{"compound": "amorphous InGaZnO₄ with a low mass density of 5.53 g cm⁻³", "system": "O atom (neighbours Ga at 1.82 Å (which has 4 O), Zn at 1.87 Å (4 O), Zn at 1.98 Å (4 O); 2.62 Å from the defect) at interstitial H (charge 0; as H on metal; nearest metals Zn at 1.8 Å, Zn at 1.8 Å, Zn at 3.4 Å, Zn at 3.4 Å and Ga at 3.5 Å)", "method": "HSE06 on r²SCAN geometries", "remark": "a learned potential made the glass; this form is never the stable one in HSE06", "Fermi contact coupling A_iso of ¹⁷O [MHz]": -22.0, "¹⁷O HFC tensor principal value of least magnitude [MHz]": -9.1, "oxygen-17 principal hyperfine parameter A of intermediate magnitude [MHz]": -9.3, "largest-magnitude ¹⁷O A-tensor principal component [MHz]": -47.6}